With PBEsol, we obtain for the (001) surface of Ga2Al2SiO8 (space group C2/m) (7.5 Å film) an electron affinity of 5.06 eV.

With PBEsol, we obtain for the (112̄0) trigonal TaWN₂ surface (space group P3m1, No. 156) (6.1 Å film) an electron affinity of 3.92 eV.

With r2SCAN+rVV10, we obtain for the (001) pseudobrookite-type magnesium dititanate surface (15.2 Å film) an electron affinity of 3.82 eV.

With PBE, we obtain for the (101̄1) rhombohedral GaAlO₃ surface (space group R3̄, No. 148) (4.1 Å film) an electron affinity of 3.74 eV.

With PBE, we obtain for the (001) surface of HfO2 (space group Pbca) (5.1 Å film) an electron affinity of 4.03 eV. In experiments on HfO2 (phase not stated), the electron affinity is 2.7 eV.

Calculations on a 2D slab of orthorhombic Ge₂PBr (space group Pmn2₁, No. 31) (1 layer) with LDA yield an electron affinity of 4.58 eV.

Calculations on the (100) cubic germanium(II) telluride surface (space group Fm3̄m, No. 225) (6.0 Å film) with PBEsol yield an electron affinity of 3.45 eV. When GeTe (R3m) is measured, the electron affinity is 4.2 eV (2e+20 carriers per cm³, from Al-Al2O3-GeTe junction, tunnelling).

Calculations on the (100) tetragonal AgO₄I surface (space group I4̄2m, No. 121) (10.4 Å film) with RPBE yield an electron affinity of 5.96 eV.

With PBEsol, we obtain for the (110) zinc-blende cadmium(II) selenide surface (4.4 Å film) an electron affinity of 3.80 eV. Experimentally, CdSe (P63mc) has an electron affinity of 4.95 eV (approximate value).

With WC, we obtain for the (001) monoclinic bismuth disulfide surface (space group C2/m, No. 12) (22.0 Å film) an electron affinity of 3.81 eV.

Calculations on the (001) diamond cubic elemental silicon surface (15.0 Å film, hydrogen-capped) with HSE06@PBE yield an electron affinity of 3.63 eV.

With PBE, we obtain for the (112̄0) trigonal MnZnOTe surface (space group P3m1, No. 156) (7.8 Å film) an electron affinity of 4.01 eV.